{"formula": "DyMg₂Rh₃", "sg": "No. 164", "xc": "DFT-PBEsol", "crystal density [g/cm3]": 8.94, "N(E_F) [per eV per atom]": 0.47}
{"formula": "monoclinic Ga₂O₃", "lab value": "band gap 4.6 eV (β)", "xc": "DFT-HSE06", "calculated bandgap [eV]": 4.17}
{"formula": "KBa₂SrTi₂Ta₂O₁₂", "sg": "No. 166", "xc": "DFT-r2SCAN", "K_0 [GPa]": 179}
{"formula": "LiAl₃B₈", "sg": "No. 191", "case": "spin-orbit: if heavy", "xc": "isotropic Eliashberg theory in r2SCAN", "T_c from the isotropic Eliashberg equations using r2SCAN with any SOC correction applied [K]": 0.2}
{"formula": "BaPbTi2O6", "sg": "R3m", "xc": "DFT-r2SCAN", "crystal density [g/cm3]": 6.97, "formation energy with respect to competing phases [meV atom⁻¹]": 8, "cohesive energy of the solid [eV/atom]": 6.09}
{"formula": "BeGeN2", "sg": "P-4m2", "xc": "DFT-r2SCAN", "crystal density [g/cm3]": 4.95, "formation energy with respect to competing phases [meV atom⁻¹]": -158, "cohesive energy of the solid [eV/atom]": 5.08}
{"formula": "Ca₄CoHf₅Ti₅TaO₂₈", "sg": "No. 1", "xc": "r2SCAN+rVV10", "shear modulus G [GPa]": 97, "elastic modulus (E) [GPa]": 247}
{"formula": "Pt₂HfO₆", "sg": "No. 162", "xc": "DFT-r2SCAN", "shear modulus G [GPa]": 100, "elastic modulus (E) [GPa]": 261}